Computed values

Q: What does r²SCAN+rVV10 give for a (110)-oriented Al2MnV surface in F-43m (12.4 Å thick film) (remark: doubtful)?
A: The surface energy is 1.39 J/m2.

In the lab, NbS2 (phase not stated) shows a band gap of 0 eV (a metal, no gap).
Task: estimate the r²SCAN+rVV10 result for 3R-niobium(IV) sulfide.
Answer: calculated band gap 0.00 eV